Calculations on InAs (F-43m, cubic) (in shear on (001) along [100], other stresses relaxed) with r2SCAN meta-GGA yield a shortest In-As distance (among the unstrained crystal's neighbours, at the highest stress) of 2.63 Å and a longest In-As distance (among the unstrained crystal's neighbours, at the highest stress) of 2.78 Å.
With DFT (PBEsol), we obtain for the band of the bend of OH bonded to two Al (the highest in wavenumber of 4 such; one mode per cell) at the reacting site after the step O-SiMe3* + ZnEt2 → O-ZnEt* + SiMe3Et (earlier: SiMe3(NMe2) binds at O-H and loses NMe2 as HNMe2) on hydroxylated α-Al2O3(0001) with a bridging OH density of 15.3 nm⁻² (1.4 nm² cell) (remark: not checked against measurements; another conformer than in r2SCAN+rVV10; the product may have lower forms) an infrared intensity (per cell, field normal to the surface) of 20 km/mol.
Calculations on O diffusion along the coincidence interface of Mo(110) with β-Si3N4(0001) (matched at 15:2 surface cells, rotated by 19.5°, Si3N4 strained by 3.6% and 1.5%) with r2SCAN meta-GGA (remark: this method missed its lab check; an idealized interface; metastable, as the host can rebuild around the defect; some host atoms leave their sites in the lowest form) yield an energy of the interstitial O above the most stable state of O there of 0.00 eV.
Calculations on an ordered monolayer of the phosphonic acid C18H39O3P (R-PO(OH)2 → RPO3H* + ½ H2, R = octadecyl) on bare Nb(110) surface (3.72 molecules per nm², 2 per cell) with BEEF-vdW on rev-vdW-DF2 geometries (remark: this kind of calculation missed its lab check; such changes were mostly too negative) yield a change in work function on coating of -1.90 eV.